We ran HSE06 on Pb on Al's site in Al2SbAs (space group P-4m2) (an ordered alloy) (remark: this method missed its lab check on levels) and found that its zero phonon line (hole capture at charge 0) is 1.05 eV, its relaxation energy (hole capture at charge 0) is 0.25 eV, its mean phonon energy (hole capture at charge 0) is 25 meV, its lower bound on the Huang Rhys factor (hole capture at charge 0) is 10.1, its classical barrier to nonradiative capture (hole capture at charge 0) is 0.64 eV and its emission peak if radiative (hole capture at charge 0) is 0.80 eV. We ran HSE06 on Ru on In's site in InAlP2 (space group P-4m2) and found that its zero phonon line (hole capture at charge -1) is 1.43 eV, its relaxation energy (hole capture at charge -1) is 0.19 eV, its mean phonon energy (hole capture at charge -1) is 37 meV, its lower bound on the Huang Rhys factor (hole capture at charge -1) is 5.0, its classical barrier to nonradiative capture (hole capture at charge -1) is 2.07 eV and its emission peak if radiative (hole capture at charge -1) is 1.24 eV. When Co on C's site in Si2CN4 (space group Aea2) is calculated with HSE06 (remark: this method missed its lab check on levels), the zero phonon line (electron capture at charge 0) is 2.96 eV, the relaxation energy (electron capture at charge 0) is 0.75 eV, the mean phonon energy (electron capture at charge 0) is 99 meV, the lower bound on the Huang Rhys factor (electron capture at charge 0) is 7.6, the classical barrier to nonradiative capture (electron capture at charge 0) is 1.62 eV and the emission peak if radiative (electron capture at charge 0) is 2.20 eV. When Br on S's site in 3R-MoS2 (space group R3m) (on the 3a site with 3 Mo neighbours at a mean 2.40 Å) is calculated with r2SCAN+rVV10 with HSE06 band edges (remark: this method missed its lab check on levels), the zero phonon line (hole capture at charge 0) is 0.97 eV, the relaxation energy (hole capture at charge 0) is 0.08 eV and the emission width at 300 K (hole capture at charge 0) is 0.15 eV. When Ni_i in 1T-HfS2 (space group P-3m1, #164) is calculated with r2SCAN+rVV10 with HSE06 band edges (remark: a lower state may be missing), the zero phonon line (hole capture at charge +1) is 1.07 eV and the relaxation energy (hole capture at charge +1) is 1.12 eV. When Bi_Mo in 2H-MoTe2 (space group P6_3/mmc, #194) is calculated with r2SCAN+rVV10 with HSE06 band edges (remark: a charge may not be stable; this method missed its lab check on levels), the zero phonon line (hole capture at charge -1) is 0.60 eV, the relaxation energy (hole capture at charge -1) is 0.12 eV, the mean phonon energy (hole capture at charge -1) is 12 meV, the lower bound on the Huang Rhys factor (hole capture at charge -1) is 10.5, the classical barrier to nonradiative capture (hole capture at charge -1) is 0.48 eV and the emission width at 300 K (hole capture at charge -1) is 0.19 eV. We ran r2SCAN with HSE06 band edges on Ce_Zr in ordered Hf0.5Zr0.5O2 (space group P-1, #2) (ordered alloy) (remark: not checked against measurements) and found that its zero phonon line (hole capture at charge -1) is 3.76 eV, its relaxation energy (hole capture at charge -1) is 0.78 eV, its mean phonon energy (hole capture at charge -1) is 75 meV, its lower bound on the Huang Rhys factor (hole capture at charge -1) is 10.4, its classical barrier to nonradiative capture (hole capture at charge -1) is 2.84 eV and its emission width at 300 K (hole capture at charge -1) is 0.60 eV. When Ru_Zr in ordered PbZr0.5Ti0.5O3 (space group R3m, #160) is calculated with HSE06, the zero phonon line (hole capture at charge -1) is 2.05 eV, the relaxation energy (hole capture at charge -1) is 0.89 eV, the mean phonon energy (hole capture at charge -1) is 68 meV, the classical barrier to nonradiative capture (hole capture at charge -1) is 0.38 eV, the emission peak if radiative (hole capture at charge -1) is 1.17 eV and the emission width at 300 K (hole capture at charge -1) is 0.62 eV.